HSE06 run on ZnAgRuV [F-43m, No. 216], keeping the VRuRhZn lattice finished: electronic DOS in a window of about ±0.2 eV centered on the Fermi energy = 0.197 states/eV per atom, spin polarization P close to the Fermi level = -15.24 %, largest on-site spin moment = 1.787 μB
PBEsol run on In3GaP3Bi [Cm] finished: softest optical mode frequency at q = 0 (negative if unstable) = 18.88 1/cm
HSE06 run on SnTaV2 [Cmcm, No. 63], keeping the Ti2TaSn lattice (remark: without LO-TO splitting) finished: top zone-centre optical mode = 254 1/cm
PBEsol run on Sc3AlN4 [Pm-3m], +3% biaxial strain in the (001) plane finished: volume per atom = 11.0 Å³/atom
sX-LDA run on Sr5Te2S2Se [C2/m, No. 12] finished: calculated band gap = 2.01 eV
MN15 run on stannite-type InZn2CuS4 finished: calculated band gap = 3.61 eV
GAM run on Te2Se [R3m, No. 160], 0.5 GPa finished: calculated band gap = 0.49 eV
r2SCAN run on Ca3SeC3 [P-6m2], -0.75% uniaxial strain along [0001] finished: softest optical mode frequency at q = 0 (negative if unstable) = 88.63 1/cm
r2SCAN run on NiZnYGe2 [I-4m2, No. 119] (remark: without LO-TO splitting) finished: top zone-centre optical mode = 261 1/cm
r2SCAN run on KSrPdAg [Amm2] finished: intrinsic resistivity at 300 K = 28.2 μΩ·cm
PBEsol run on AuV [P4/nmm, No. 129], keeping the TiAu lattice finished: softest optical mode frequency at q = 0 (negative if unstable) = 80.60 1/cm
rVV10 run on Ga2TeS [P6_3mc, No. 186] finished: ΔHf = -0.47 eV atom⁻¹
PBEsol+D3(BJ) run on KCsH2S2 [Pm, No. 6] (remark: doubtful: it includes the strain energy of another functional's geometry) finished: mixing energy relative to KHS and CsHS in the R3m structure = 26.53 meV/atom
r2SCAN run on Na2GeN2 [I4/mmm, No. 139], +1.5% (100) biaxial strain finished: volume per atom = 16.7 Å³/atom
r2SCAN+SOC run on Ga5BN6 [P3m1] finished: calculated band gap = 2.44 eV
HSE06 run on Pb4SSe2Te [P2/m, No. 10] finished: calculated band gap = 0.59 eV
r2SCAN run on Rb3KBrCl3F4 [Amm2, No. 38] finished: static k value = 8.0
HSE03+SOC run on antiperovskite AuCa3N (remark: without LO-TO splitting) finished: top zone-centre optical mode = 327 1/cm
HSE06 run on Zr3Ti [Pmm2, No. 25] finished: calculated band gap = 0.00 eV; vs experimental value: Ti0.25Zr0.75 (alloy, α (hcp), P63/mmc): band gap 0 eV (a metal, no gap)
r2SCAN run on Hf2Si3C4Ge [R3m, No. 160], 6 GPa (remark: without LO-TO splitting) finished: top zone-centre optical mode = 849 1/cm
PBEsol run on Y2Se3 (yttrium sesquiselenide) [R-3c, No. 167] finished: hole effective mass mh* harmonically averaged over directions = 0.417 m0, modulus of rigidity (Hill average) = 20.10 GPa, polycrystalline Young's modulus (Hill) = 54.61 GPa, elastic modulus C11 = 89.57 GPa, elastic modulus C12 = 56.78 GPa
r2SCAN run on CaRbH2F [P4/mmm, No. 123] finished: calculated band gap = 3.56 eV
HSE06 run on RhCsS2 [R-3m, No. 166] finished: calculated lowest direct band-gap energy E_dir = 2.276 eV
r2SCAN run on Ir2Hf2Ca [I4/mmm, No. 139] finished: electronic DOS in a window of about ±0.2 eV centered on the Fermi energy = 0.631 states/eV per atom, Drude ħω_p (rms average over x, y and z) = 3.731 eV, Drude plasma frequency for light polarized in the basal plane = 3.387 eV, Drude plasma energy ħω_p along the c axis = 4.338 eV, ρ0λ averaged over transport directions = 16.56 10⁻¹⁶ Ω m², basal-plane ρλ = 19.48 10⁻¹⁶ Ω m²